crystal  case  method  remark  result
a-SiO<sub>2</sub> (1 OH per 6 Si, Si<sub>36</sub>O<sub>75</sub>H<sub>6</sub> supercell)  one CH4 molecule, one amorphous cell, at its Si7O7 ring bottleneck, nearest atom 2.1 Å from the center in the gas-free matrix, minimum penetrant–matrix distance H–O 2.04 Å  transition-state theory on r2SCAN+rVV10  not checked against measurements; the glass is a bond-switching model; counted from a lower form of the glass; a lower path may be missing; uncertain by an order of magnitude or more; a real film may be far more permeable  log_10 of the 25 °C dilute-gas permeability through that cell, expressed in mol s⁻¹ m⁻¹ Pa⁻¹ -46.3; log_10 of the 200 °C dilute-gas permeability through that cell, expressed in mol s⁻¹ m⁻¹ Pa⁻¹ -34.8; log_10 of the 400 °C dilute-gas permeability through that cell, expressed in mol s⁻¹ m⁻¹ Pa⁻¹ -29.0
Si<sub>42</sub>C<sub>10</sub>O<sub>64</sub> model of amorphous silicon oxycarbide containing 9 at.% carbon and no hydrogen  one NH3 molecule, at one cell's limiting aperture, a ring window of 9 Si, 2 C and 7 O atoms, centered 1.57 Å from the closest atom of the undeformed glass, nearest contact H–O 1.70 Å  transition-state theory on r2SCAN+rVV10  not checked against measurements; the glass is a bond-switching model; for the intact gas, which may also react with the glass; uncertain by an order of magnitude or more; a real film may be far more permeable  log_10 of the 200 °C dilute-gas permeability through that cell, expressed in mol s⁻¹ m⁻¹ Pa⁻¹ -36.9; log_10 of the 400 °C dilute-gas permeability through that cell, expressed in mol s⁻¹ m⁻¹ Pa⁻¹ -30.8; log_10 of the 900 °C dilute-gas permeability through that cell, expressed in mol s⁻¹ m⁻¹ Pa⁻¹ -24.6
porous OSG (SiCOH) network of composition Si<sub>27</sub>C<sub>18</sub>O<sub>45</sub>H<sub>54</sub> with three Si atoms for every two methyl groups  one H2 molecule, single-cell bottleneck, center-to-nearest-atom distance 2.85 Å in the pristine glass, closest gas–glass approach 2.73 Å between H and H  transition-state theory on r2SCAN+rVV10  not checked against measurements; the glass is a bond-switching model; may be far too high, as there is hardly a barrier; the gas only turns or shifts at the saddle; a lower path may be missing; the top is approximate, as no saddle converged; uncertain by an order of magnitude or more; a real film may be far more permeable  log_10 of the 25 °C dilute-gas permeability through that cell, expressed in mol s⁻¹ m⁻¹ Pa⁻¹ -11.3; log_10 of the 200 °C dilute-gas permeability through that cell, expressed in mol s⁻¹ m⁻¹ Pa⁻¹ -11.2; log_10 of the 400 °C dilute-gas permeability through that cell, expressed in mol s⁻¹ m⁻¹ Pa⁻¹ -11.1
FSG dielectric (SiOF) with [F] = 7 at.% (Si<sub>36</sub>F<sub>8</sub>O<sub>68</sub>)  one triplet O2 molecule, closest guest–host pair O···F at 2.64 Å, in one cell's bottleneck centred 2.51 Å from the nearest atom of the glass without the guest  transition-state theory on r2SCAN+rVV10  not checked against measurements; the glass is a bond-switching model; the search can miss sites where the gas takes an electron or reacts; uncertain by an order of magnitude or more; a real film may be far more permeable  log_10 of the 25 °C dilute-gas permeability through that cell, expressed in mol s⁻¹ m⁻¹ Pa⁻¹ -15.2; log_10 of the 200 °C dilute-gas permeability through that cell, expressed in mol s⁻¹ m⁻¹ Pa⁻¹ -15.0; log_10 of the 400 °C dilute-gas permeability through that cell, expressed in mol s⁻¹ m⁻¹ Pa⁻¹ -14.8; log_10 of the 900 °C dilute-gas permeability through that cell, expressed in mol s⁻¹ m⁻¹ Pa⁻¹ -14.5
low-density a-SiO<sub>2</sub>  one HF molecule  transition-state theory on r2SCAN+rVV10  not checked against measurements; the glass is a bond-switching model; may hold only below about 10^4 Pa; uncertain by an order of magnitude or more; a real film may be far more permeable; in some cells one of the path's saddles is unconfirmed, so the barrier may be too low, or a lower path may be missing  common logarithm of the infinite-dilution permeability in mol m⁻¹ s⁻¹ Pa⁻¹ at T = 25 °C (median of 5 supercells) -10.9
amorphous phase of HfSiO<sub>4</sub>  one H2O molecule  transition-state theory on PBE0-D3(BJ) on r2SCAN+rVV10 geometries  not checked against measurements; a learned potential made the glass; may hold only below about 10^-9 Pa; for the intact gas, which may also react with the glass; uncertain by an order of magnitude or more; a real film may be far more permeable; in some cells a lower path may be missing, or the barrier is only a lower bound for its path, or the gas only turns or shifts at the saddle, or one of the path's saddles is unconfirmed, so the barrier may be too low  common logarithm of the infinite-dilution permeability in mol m⁻¹ s⁻¹ Pa⁻¹ at T = 25 °C (median of 5 supercells) -23.6
Si<sub>28</sub>B<sub>24</sub>N<sub>54</sub>C<sub>8</sub>H<sub>10</sub> model of amorphous SiBCN with 8 at.% hydrogen  one H2O molecule, one cell's bottleneck, 3 Si/4 B/1 C/6 N ring, center 1.63 Å from nearest pristine-glass atom, min. contact 1.64 Å (H–N)  transition-state theory on r2SCAN+rVV10  not checked against measurements; the glass is a bond-switching model; may hold only below about 10^-3 Pa; for the intact gas, which may also react with the glass; uncertain by an order of magnitude or more; a real film may be far more permeable  log_10 of the 25 °C dilute-gas permeability through that cell, expressed in mol s⁻¹ m⁻¹ Pa⁻¹ -31.0
organosilicate glass (SiCOH) with 25% of its bridges as Si-CH<sub>2</sub>-Si (Si<sub>32</sub>C<sub>16</sub>O<sub>48</sub>H<sub>32</sub> model)  one NH3 molecule, single-cell bottleneck, center-to-nearest-atom distance 0.84 Å in the pristine glass, closest gas–glass approach 1.97 Å between H and H  transition-state theory on r2SCAN+rVV10  not checked against measurements; the glass is a bond-switching model; may hold only below about 10^4 Pa; what the saddle joins is unconfirmed; a lower path may be missing; the top is approximate, as no saddle converged; uncertain by an order of magnitude or more; a real film may be far more permeable  log_10 of the 25 °C dilute-gas permeability through that cell, expressed in mol s⁻¹ m⁻¹ Pa⁻¹ -29.0
carbon-doped oxide (SiCOH) with one CH3 for every three Si (amorphous Si<sub>30</sub>C<sub>10</sub>O<sub>55</sub>H<sub>30</sub> model)  one He atom, closest guest–host pair He···H at 2.19 Å, in one cell's bottleneck centred 2.08 Å from the nearest atom of the glass without the guest  transition-state theory on r2SCAN+rVV10  not checked against measurements; the glass is a bond-switching model; uncertain by an order of magnitude or more; a real film may be far more permeable  log_10 of the 25 °C dilute-gas permeability through that cell, expressed in mol s⁻¹ m⁻¹ Pa⁻¹ -13.4; log_10 of the 200 °C dilute-gas permeability through that cell, expressed in mol s⁻¹ m⁻¹ Pa⁻¹ -13.1; log_10 of the 400 °C dilute-gas permeability through that cell, expressed in mol s⁻¹ m⁻¹ Pa⁻¹ -12.9
Si<sub>40</sub>O<sub>40</sub>N<sub>18</sub>C<sub>10</sub>H<sub>14</sub> model of amorphous SiOCN with 11 at.% hydrogen  one CH4 molecule  transition-state theory on PBE0-D3(BJ) on r2SCAN+rVV10 geometries  not checked against measurements; the glass is a bond-switching model; uncertain by an order of magnitude or more; a real film may be far more permeable  common logarithm of the infinite-dilution permeability in mol m⁻¹ s⁻¹ Pa⁻¹ at T = 200 °C (median of 5 supercells) -28.4; common logarithm of the infinite-dilution permeability in mol m⁻¹ s⁻¹ Pa⁻¹ at T = 400 °C (median of 5 supercells) -24.4
amorphous Si2N2O  one He atom  transition-state theory on rev-vdW-DF2 on r2SCAN+rVV10 geometries  not checked against measurements; a learned potential made the glass; uncertain by an order of magnitude or more; a real film may be far more permeable  common logarithm of the infinite-dilution permeability in mol m⁻¹ s⁻¹ Pa⁻¹ at T = 25 °C (median of 5 supercells) -30.6; common logarithm of the infinite-dilution permeability in mol m⁻¹ s⁻¹ Pa⁻¹ at T = 200 °C (median of 5 supercells) -24.2; common logarithm of the infinite-dilution permeability in mol m⁻¹ s⁻¹ Pa⁻¹ at T = 400 °C (median of 5 supercells) -20.9; common logarithm of the infinite-dilution permeability in mol m⁻¹ s⁻¹ Pa⁻¹ at T = 900 °C (median of 5 supercells) -17.6
amorphous phase of HfO<sub>2</sub>  one He atom, diffusion bottleneck in one simulation cell, ring of 5 Hf + 5 O, center 0.93 Å from the nearest unperturbed host atom, closest contact d(He–Hf) = 1.95 Å  transition-state theory on r2SCAN+rVV10  not checked against measurements; a learned potential made the glass; bonds of the glass change; uncertain by an order of magnitude or more; a real film may be far more permeable  log_10 of the 25 °C dilute-gas permeability through that cell, expressed in mol s⁻¹ m⁻¹ Pa⁻¹ -35.5; log_10 of the 200 °C dilute-gas permeability through that cell, expressed in mol s⁻¹ m⁻¹ Pa⁻¹ -27.3; log_10 of the 400 °C dilute-gas permeability through that cell, expressed in mol s⁻¹ m⁻¹ Pa⁻¹ -23.1
amorphous hydrogenated carbon (a-C:H) containing 36 at.% hydrogen (C<sub>96</sub>H<sub>54</sub> model)  one Kr atom, bottleneck of one supercell, 17-atom C ring, centered 1.51 Å from the nearest atom of the pristine host, shortest guest–host distance 2.21 Å for Kr···H  transition-state theory on r2SCAN+rVV10  not checked against measurements; the glass is a bond-switching model; uncertain by an order of magnitude or more; a real film may be far more permeable  log_10 of the 25 °C dilute-gas permeability through that cell, expressed in mol s⁻¹ m⁻¹ Pa⁻¹ -68.4; log_10 of the 200 °C dilute-gas permeability through that cell, expressed in mol s⁻¹ m⁻¹ Pa⁻¹ -48.5; log_10 of the 400 °C dilute-gas permeability through that cell, expressed in mol s⁻¹ m⁻¹ Pa⁻¹ -38.4
amorphous phase of Si<sub>4</sub>O<sub>5</sub>N<sub>2</sub>  one Ne atom, at one cell's limiting aperture, a ring window of 7 Si, 3 N and 4 O atoms, centered 2.2 Å from the closest atom of the undeformed glass, nearest contact Ne–O 2.40 Å  transition-state theory on r2SCAN+rVV10  not checked against measurements; a learned potential made the glass; uncertain by an order of magnitude or more; a real film may be far more permeable  log_10 of the 25 °C dilute-gas permeability through that cell, expressed in mol s⁻¹ m⁻¹ Pa⁻¹ -19.0; log_10 of the 200 °C dilute-gas permeability through that cell, expressed in mol s⁻¹ m⁻¹ Pa⁻¹ -17.1; log_10 of the 400 °C dilute-gas permeability through that cell, expressed in mol s⁻¹ m⁻¹ Pa⁻¹ -16.1; log_10 of the 900 °C dilute-gas permeability through that cell, expressed in mol s⁻¹ m⁻¹ Pa⁻¹ -15.0
sp²-hybridized amorphous BN  one Ne atom, one amorphous cell, at its B8N8 ring bottleneck, nearest atom 2.15 Å from the center in the gas-free matrix, minimum penetrant–matrix distance Ne–N 2.33 Å  transition-state theory on r2SCAN+rVV10  not checked against measurements; the glass is a bond-switching model; uncertain by an order of magnitude or more; a real film may be far more permeable  log_10 of the 25 °C dilute-gas permeability through that cell, expressed in mol s⁻¹ m⁻¹ Pa⁻¹ -24.9; log_10 of the 200 °C dilute-gas permeability through that cell, expressed in mol s⁻¹ m⁻¹ Pa⁻¹ -20.8; log_10 of the 400 °C dilute-gas permeability through that cell, expressed in mol s⁻¹ m⁻¹ Pa⁻¹ -18.7
hydrogenated amorphous silicon carbon nitride (SiCN:H) with 21 at.% H (model composition Si<sub>46</sub>N<sub>32</sub>C<sub>26</sub>H<sub>28</sub>)  one NO molecule, at the bottleneck window of one cell, a ring made up of 11 Si, 7 C and 4 N, centered 1.89 Å from the nearest atom of the guest-free glass, shortest contact r(O···H) = 2.05 Å  transition-state theory on r2SCAN+rVV10  not checked against measurements; the glass is a bond-switching model; the search can miss sites where the gas takes an electron or reacts; for the intact gas, which may also react with the glass; uncertain by an order of magnitude or more; a real film may be far more permeable  log_10 of the 25 °C dilute-gas permeability through that cell, expressed in mol s⁻¹ m⁻¹ Pa⁻¹ -20.6; log_10 of the 200 °C dilute-gas permeability through that cell, expressed in mol s⁻¹ m⁻¹ Pa⁻¹ -18.6; log_10 of the 400 °C dilute-gas permeability through that cell, expressed in mol s⁻¹ m⁻¹ Pa⁻¹ -17.4
amorphous SiC:H with a hydrogen content of 42 at.% (simulation cell Si<sub>40</sub>C<sub>44</sub>H<sub>60</sub>)  one H2 molecule  transition-state theory on rev-vdW-DF2 on r2SCAN+rVV10 geometries  not checked against measurements; the glass is a bond-switching model; uncertain by an order of magnitude or more; a real film may be far more permeable  common logarithm of the infinite-dilution permeability in mol m⁻¹ s⁻¹ Pa⁻¹ at T = 25 °C (median of 5 supercells) -28.4; common logarithm of the infinite-dilution permeability in mol m⁻¹ s⁻¹ Pa⁻¹ at T = 200 °C (median of 5 supercells) -22.7; common logarithm of the infinite-dilution permeability in mol m⁻¹ s⁻¹ Pa⁻¹ at T = 400 °C (median of 5 supercells) -19.8
hydrogenated amorphous silicon carbon nitride (SiCN:H) with 39 at.% H (model composition Si<sub>36</sub>N<sub>22</sub>C<sub>28</sub>H<sub>54</sub>)  one H2O molecule  transition-state theory on PBE0-D3(BJ) on r2SCAN+rVV10 geometries  not checked against measurements; the glass is a bond-switching model; for the intact gas, which may also react with the glass; uncertain by an order of magnitude or more; a real film may be far more permeable  common logarithm of the infinite-dilution permeability in mol m⁻¹ s⁻¹ Pa⁻¹ at T = 200 °C (median of 5 supercells) -15.9; common logarithm of the infinite-dilution permeability in mol m⁻¹ s⁻¹ Pa⁻¹ at T = 400 °C (median of 5 supercells) -15.6
amorphous SiO_x network with stoichiometry x = 1.75 (represented by Si<sub>40</sub>O<sub>70</sub>)  one H2O molecule, one amorphous cell, at its Si11O9 ring bottleneck, nearest atom 2.03 Å from the center in the gas-free matrix, minimum penetrant–matrix distance H–O 1.68 Å  transition-state theory on r2SCAN+rVV10  not checked against measurements; the glass is a bond-switching model; uncertain by an order of magnitude or more; a real film may be far more permeable  log_10 of the 200 °C dilute-gas permeability through that cell, expressed in mol s⁻¹ m⁻¹ Pa⁻¹ -19.2; log_10 of the 400 °C dilute-gas permeability through that cell, expressed in mol s⁻¹ m⁻¹ Pa⁻¹ -18.0; log_10 of the 900 °C dilute-gas permeability through that cell, expressed in mol s⁻¹ m⁻¹ Pa⁻¹ -16.7
amorphous phase of Al<sub>2</sub>O<sub>3</sub>  one Ar atom  transition-state theory on rev-vdW-DF2 on r2SCAN+rVV10 geometries  not checked against measurements; a learned potential made the glass; uncertain by an order of magnitude or more; a real film may be far more permeable; in some cells the gas only turns or shifts at the saddle, or a lower path may be missing  common logarithm of the infinite-dilution permeability in mol m⁻¹ s⁻¹ Pa⁻¹ at T = 25 °C (median of 5 supercells) -94.9; common logarithm of the infinite-dilution permeability in mol m⁻¹ s⁻¹ Pa⁻¹ at T = 200 °C (median of 5 supercells) -65.1; common logarithm of the infinite-dilution permeability in mol m⁻¹ s⁻¹ Pa⁻¹ at T = 400 °C (median of 5 supercells) -50.0
amorphous phase of Si<sub>3</sub>N<sub>4</sub>  one He atom, diffusion bottleneck in one simulation cell, ring of 4 Si + 4 N, center 1.62 Å from the nearest unperturbed host atom, closest contact d(He–Si) = 1.78 Å  transition-state theory on r2SCAN+rVV10  not checked against measurements; a learned potential made the glass; uncertain by an order of magnitude or more; a real film may be far more permeable  log_10 of the 25 °C dilute-gas permeability through that cell, expressed in mol s⁻¹ m⁻¹ Pa⁻¹ -54.3; log_10 of the 200 °C dilute-gas permeability through that cell, expressed in mol s⁻¹ m⁻¹ Pa⁻¹ -39.2; log_10 of the 400 °C dilute-gas permeability through that cell, expressed in mol s⁻¹ m⁻¹ Pa⁻¹ -31.6; log_10 of the 900 °C dilute-gas permeability through that cell, expressed in mol s⁻¹ m⁻¹ Pa⁻¹ -24.0
hydrogenated a-Si containing 10 atomic percent hydrogen (represented by H<sub>12</sub>Si<sub>108</sub>)  one HF molecule, one cell's bottleneck, ring atoms: 7 Si, center to nearest atom of undisturbed glass: 1.93 Å, shortest contact: H–Si 1.87 Å  transition-state theory on r2SCAN+rVV10  not checked against measurements; a learned potential made the glass; for the intact gas, which may also react with the glass; uncertain by an order of magnitude or more; a real film may be far more permeable  log_10 of the 25 °C dilute-gas permeability through that cell, expressed in mol s⁻¹ m⁻¹ Pa⁻¹ -56.5; log_10 of the 200 °C dilute-gas permeability through that cell, expressed in mol s⁻¹ m⁻¹ Pa⁻¹ -41.1; log_10 of the 400 °C dilute-gas permeability through that cell, expressed in mol s⁻¹ m⁻¹ Pa⁻¹ -33.3
Si<sub>44</sub>N<sub>62</sub>H<sub>26</sub> model of a-SiN:H with 20% hydrogen content  one Xe atom, diffusion bottleneck in one simulation cell, ring of 8 Si + 8 N, center 1.27 Å from the nearest unperturbed host atom, closest contact d(Xe–H) = 2.46 Å  transition-state theory on r2SCAN+rVV10  not checked against measurements; the glass is a bond-switching model; uncertain by an order of magnitude or more; a real film may be far more permeable  log_10 of the 25 °C dilute-gas permeability through that cell, expressed in mol s⁻¹ m⁻¹ Pa⁻¹ -104.8; log_10 of the 200 °C dilute-gas permeability through that cell, expressed in mol s⁻¹ m⁻¹ Pa⁻¹ -71.5; log_10 of the 400 °C dilute-gas permeability through that cell, expressed in mol s⁻¹ m⁻¹ Pa⁻¹ -54.6
Si<sub>32</sub>P<sub>4</sub>O<sub>74</sub> supercell representing PSG with Si/P = 8  one CO2 molecule  transition-state theory on r2SCAN+rVV10  not checked against measurements; the glass is a bond-switching model; uncertain by an order of magnitude or more; a real film may be far more permeable; in some cells what the saddle joins is unconfirmed, or the barrier is only a lower bound for its path  common logarithm of the infinite-dilution permeability in mol m⁻¹ s⁻¹ Pa⁻¹ at T = 200 °C (median of 5 supercells) -23.4; common logarithm of the infinite-dilution permeability in mol m⁻¹ s⁻¹ Pa⁻¹ at T = 400 °C (median of 5 supercells) -21.1; common logarithm of the infinite-dilution permeability in mol m⁻¹ s⁻¹ Pa⁻¹ at T = 900 °C (median of 5 supercells) -18.7